First-principles data

r2SCAN+rVV10 run on otherwise hydrogen-covered silicon (110) face, gain peak (mostly the Si-H stretch of SiH2 bonded to Cl and Ge) in the infrared difference spectrum (after less before, reacting groups only, field normal to the surface, 20 cm-1 line width) of the step SiH2Cl2(g) → SiH2Cl* + Cl* (at two bonded surface atoms (bare Si and bare Ge)), computational cell 1.3 nm² in area (remark: the product may have lower forms) finished: harmonic vibrational wavenumber ν̃ = 2202 cm-1
r2SCAN on r2SCAN+rVV10 geometries run on TiN(111) covered by 2/3 ML O + 1/3 ML OH, both on the N sites that continue the bulk lattice, Hf atom (in C8H27HfN4; bonded to 4 N, and to O of the surface) of reacted Hf(NMe2)4 (turned into C8H27HfN4 (with H3 from the slab, on O)), adsorption density 0.62 nm⁻² (remark: an idealized termination; other products may be lower) finished: ground-state Bader charge of Hf = 2.46 e, Bader charge of Hf with the core hole (hole charge included) = 2.21 e, increase in the adsorbate's Bader electron population with the core hole (an overestimate of the charge transfer) = 1.04
HISS run on Cl on O's site in amorphous InGaZnO4 (cooled at 3 K/ps), at an O site originally bonded to Ga at 1.84 Å, In at 2.06 Å, In at 2.12 Å (remark: a learned potential made the glass; not checked against measurements; one site in one model) finished: Fermi level, counted upwards from the conduction band minimum, at which the ion takes two electrons and parts into a neutral O vacancy and a distant ion (charge +1) = 0.01 eV
PBEsol ΔSCF on r2SCAN+rVV10 geometries run on amorphous SiO₂ with a surface OH density of 4.1 nm⁻², surface O atom (bonded to Si, and to Ge of the adsorbate; 0.3 Å below the adsorbate-free surface's top heavy atom; one of 2 alike) beside the adsorbed product of the step O-H* + O-GeI3* → (O)2GeI2* + HI (earlier: GeI4 binds at O-H and loses I as HI), adsorption density 0.69 nm⁻² (remark: its lab check passed, but had no case like this; one small patch, and a learned potential made the glass; the surface is metastable, as it has a lower form; the product may have lower forms) finished: binding energy E_b of the oxygen 1s level with respect to the vacuum level of the surface without adsorbates (calibrated to one measured line) = 537.86 eV, binding energy offset of the oxygen 1s photoemission peak from the substrate's own peak = -0.30 eV
optB88-vdW//rev-vdW-DF2 run on reaction Rh(cod)(Cp)* + O* → Rh(cyclo[CH₂CH₂CHCHCH₂CHCHCH])(Cp)* + OH* on Rh(100), cod: 1,5-cyclooctadiene (remark: the same calculation in rev-vdW-DF2 missed its lab check; a lower path, on which other bonds change too, may exist) finished: activation energy E_a (reference: reactants adsorbed separately) = 1.54 eV
r²SCAN run on amorphous indium-gallium oxide (3:1 In:Ga), In atom (bonded to 6 O at 2.10 to 2.25 Å), quenched, defect-free, sample ID 5 (remark: such values missed their lab check, which had only other elements; a learned potential made the glass) finished: nuclear quadrupole interaction constant C_Q(¹¹⁵In) = 113 MHz, η (EFG) = 0.52
one-shot HSE06 on r2SCAN+rVV10 orbitals and geometries run on t-HfO₂ (110) slab in vacuum (P42/nmc, 8 cation layers), indices in the a, b, c = 3.6, 3.6, 5.2 Å setting, adsorbate-free (remark: not checked against measurements; it may have no barrier to the lower form; only metastable; the k-mesh can miss a band edge) finished: electron affinity E_ea of the termination with the higher vacuum energy, using the bulk conduction band edge = 2.57 eV, bulk-referenced electron affinity (lower-vacuum-level side) = 2.49 eV
r²SCAN run on 4H-silicon carbide, arsenic at the silicon position neighboring chlorine at the carbon position, 4H polytype, charge 0, on the Si site with 4 C at 1.89 to 1.90 Å and the C site with 4 Si at 1.88 to 1.90 Å, atom: Si with 3 C at 1.85 Å and 3 Si at 2.48 to 2.50 Å, 2.6 Å from the defect finished: ground-state Bader charge of Si = 1.95 e, shift in the QTAIM atomic charge of Si from its value in the defect-free crystal = -0.79 e